Task: estimate the WC result for orthorhombic HfSn₂ (No. 63) (strained +4.5% in shear between [001] and [010]).
Answer: theoretical band gap 0.0 eV

Task: estimate the HSE result for ramsdellite TiO₂ (No. 62) (+2% biaxial strain parallel to (100)).
Answer: maximum distance from O to its first-shell neighbors 2.042 angstrom and lattice strain perpendicular to the (100) planes -1.528 %

Task: estimate the r²SCAN+D3(BJ) result for tetragonal C₂₄H₂₀Si (No. 114) (+1% biaxial strain parallel to (110)) (remark: doubtful: the cell isn't fully relaxed).
Answer: conduction-band effective mass 1.93 m0

Q: What does HSE give for tetragonal NbV₃ (No. 129)?
A: The volume per atom is 14 Å³ per atom.

Q: What does vdW-DF3-opt1 give for InBiSi2O7 (C2) (remark: doubtful)?
A: The harmonic average of the effective mass of holes over crystal directions is 1.308 m0.

Task: estimate the r²SCAN+rVV10 result for tetragonal Sc₃Cu₄ (No. 139).
Answer: magnetic moment 0.1 μB per atom

Q: What does HSE06+D3(BJ) give for monoclinic AuCl₃ (No. 14) (+0.75% biaxial strain parallel to (001))?
A: The lowest photon energy hν with α ≥ 10 μm⁻¹ is 2.821 eV, the optical reflectance for 589 nm light is 16.56 %, the index of refraction n for 589 nm light is 2.372, the Im(ñ) at 589 nm is 0.000, the index of refraction n for 193 nm light is 0.909 and the Im(ñ) at 193 nm is 0.213.

Task: estimate the GGA-PBEsol result for orthorhombic MnPtCo₄ (No. 65).
Answer: magnetic moment 1.6 μB per atom

Q: What does r²SCAN give for orthorhombic Hf₃NbO₈ (No. 65) (+1% [001] uniaxial strain)?
A: The cell length a is 7.095 angstrom, the unit-cell parameter b is 10.05 angstrom, the lattice parameter c is 3.598 angstrom, the ρ_calc is 9.787 g/cm³, the mean nearest-neighbour distance is 2.171 angstrom and the minimum first-shell coordination distance d_min of Nb is 2.166 angstrom.

Q: What does r²SCAN give for monoclinic C₁₃H₁₁Br₂N₂Sb (No. 8) (at a pressure of 8 GPa)?
A: The static ε_r is 6.

Task: estimate the MACE-MPA-0 (machine-learned potential) result for LaY2RhPd2Si3 (Amm2).
Answer: bulk elastic modulus 97 GPa

Task: estimate the r²SCAN result for FeIn2 (Fddd) (remark: not the ground state; doubtful: it includes the strain energy of another functional's geometry).
Answer: formation energy per atom 0.4 eV per atom

Task: estimate the SCAN result for rhombohedral Ir₂CuAl₄ (No. 166) (+1.5% biaxial strain parallel to (0001)).
Answer: theoretical band gap 0.0 eV

Task: estimate the GGA-PBEsol result for tetragonal IrWO₄ (No. 109).
Answer: density of states within about 0.4 eV of the Fermi energy 0.479 states/eV per atom

Q: What does GGA-PBEsol give for monoclinic CeBiO₂Te (No. 11)?
A: The volume per atom is 22 Å³ per atom.

Q: What does MACE-MPA-0 (machine-learned potential) give for tetragonal K₂Mg₂SbBi (No. 119)?
A: The polycrystalline shear wave velocity is 1.840 km s⁻¹ and the Θ_D (elastic) is 188.4 K.